Calculated properties

## Hf3RhCo2Al3 in P-62m, (10-10) surface, 17.8 Å film
HSE12s results
calculated band gap Eg: 0.00 eV

## Ti4ZnAl11 in No. 99, cadmium substitutional on aluminum (CdAl) (site 4 of 7), 4.55% Cd
PBEsol results
DOS near EF (about ±0.4 eV): 0.402 states/eV per atom

## Ti5Cu2Al3 in No. 2, neutral antisite titanium on the aluminum sublattice (TiAl) (next to 3 Al, 1 Cu and 8 Ti), 30-atom cell, from the pure elements
BEEF-vdW results
remark: doubtful: it includes the strain energy of another functional's geometry
formation energy: 1.09 eV

## ordered ZrPtS0.5Se3.5 in No. 156, phosphorus substitutional on selenium (PSe) (site 3 of 7), 1 in 21
optB88-vdW results
DOS near EF (about ±0.4 eV): 0.170 states/eV per atom

## VRu2Si in P4/mmm, Cr substituting for V, 1 in 8
HISS results
remark: doubtful
DOS near EF (about ±0.4 eV): 0.156 states/eV per atom
total magnetic moment per cell: 9.019 Bohr magnetons

## BaPdIn in P-62m
r2SCAN+D3(BJ) results
remark: doubtful: it includes the strain energy of another functional's geometry
formation energy: -0.63 eV atom⁻¹

## MoNi2Si3 in R3m, Re substituting for Mo, 1 in 4
HSE06 results
DOS near EF (about ±0.4 eV): 0.345 states/eV per atom

## InGaAlP3 in Cc
PBEsol results
orientationally averaged effective hole mass (harmonic average): 0.242 m0
shear modulus (VRH average): 42.53 GPa
modulus of elasticity (Hill average): 108.2 GPa
VRH Poisson's ratio: 0.272
Vickers hardness HV from an empirical formula: 6.422 GPa

## InGa3AlP5 in Cm, (010) surface, 7.8 Å film
PET-OMat-S (machine-learned potential) results
surface formation energy: 0.71 J m⁻²

## stannite copper zinc tin selenide, bismuth substitutional on copper (BiCu), 1 in 10
MACE-MPA-0 (machine-learned potential) results
substitution energy: 1.26 eV

## SrGe2P2 in No. 166, carbon substitutional on phosphorus (CP), 1 in 14
SevenNet-l3i5 (machine-learned potential) results
remark: doubtful: it includes the strain energy of another functional's geometry
substitution energy: 2.29 eV

## Ag2CuPS4(1 0 0) in No. 82, 8.3 Å film
r2SCAN results
avg. NN distance rNN: 2.167 angstrom
vertical distance between the film's topmost and bottommost nuclei: 8.666 angstrom
minimum distance between any two atoms: 1.999 angstrom

## NbW in Cmmm, (010) surface, 11.3 Å film
r2SCAN+rVV10 results
DOS near EF (about ±0.2 eV): 0.788 states/eV per atom

## SrMoF6(1 1 0) in No. 225, 9.2 Å film
PBEsol results
DOS near EF (about ±0.2 eV): 0.619 states/eV per atom
electron spin polarization in an energy window around EF: 100 %
largest single-site spin moment (m_max): 1.530 Bohr magnetons

## Ti2NbRu6Al3(10-10) in No. 164, 7.4 Å film
r2SCAN results
surface formation energy: 2.88 J m⁻²

## MgZrZn2, (110) slab, about 12 Å thick, with Li for the outermost Mg
HSE12s results
calculated band gap Eg: 0.00 eV